First-principles data

compound & case & functional & remark & result \\
\hline
amorphous SiO2 with 4.1 OH per nm² & tetrakis(dimethylamido)hafnium adsorbed on a full inhibitor layer of butyltrihydroxysilane (bound by Si(nBu)(OH)3 + H* → SiC4H11O2* + H2O; 2.8 per nm²), less one molecule per cell,, 1.45 nm² cell, gas at 10 Pa & transition-state theory on optB88-vdW//r²SCAN+rVV10 & not checked against measurements; a better pose may have been missed; one patch of a glass that a learned potential made; the slab has a lower form; with estimated vibrations & log10 of the equilibrium fractional coverage by the intact molecule, ignoring reactions (250 °C) -7.2 \\
beta-Si3N4 (0001) with 6.0 OH and 6.0 NH groups per nm² & HfCl4 adsorbed on a full inhibitor layer of bis(dimethylamino)dimethylsilane (bound by SiMe2(NMe2)2 + H* → SiC4H12N* + C2H7N; 2.0 per nm²), less one molecule per cell,, lateral cell area 1.50 nm², under 10 Pa of gas & transition-state theory on rev-vdW-DF2//r²SCAN+rVV10 & not checked against measurements; the slab has a lower form; with estimated vibrations & log10 of the equilibrium fractional coverage by the intact molecule, ignoring reactions (250 °C) -0.4 \\
clean TiN(100) surface & bis(cyclopentadienyl)ruthenium adsorbed on a full inhibitor layer of pyridine (bound by pyridine → C5H4N* + ½ H2; 4.5 per nm²), less one molecule per cell,, lateral cell area 1.78 nm², under 10 Pa of gas & transition-state theory on r²SCAN+rVV10 & not checked against measurements; with estimated vibrations & log10 of the equilibrium fractional coverage by the intact molecule, ignoring reactions (250 °C) -7.4 \\
bare W(110) slab & MoCl5 adsorbed on a full inhibitor layer of trimethylamine (bound by NMe3 → C3H8N* + ½ H2; 3.4 per nm²), less one molecule per cell,, lateral cell area 1.48 nm², under 10 Pa of gas & transition-state theory on optB88-vdW//r²SCAN+rVV10 & not checked against measurements; with estimated vibrations & log10 of the equilibrium fractional coverage by the intact molecule, ignoring reactions (400 °C) 0.0 \\